DFT results

compound; system; method; remark; trap energy ET − EV for the -2/-3 transition, with EV of 4H-SiC [eV]
substitutional titanium on the silicon site in the vicinity of the polar-face 4H-SiC/SiO2 interface; 1.3 Å into the 4H-SiC from interface 2, the C face, (000-1), of 4H-SiC against SiO2, at a site bonded to 4 C; TASK; "one site in one model; one charge is only metastable; includes a wider rearrangement of the stack; not converged with the cell's size; its depth differs with its charge"; 4.04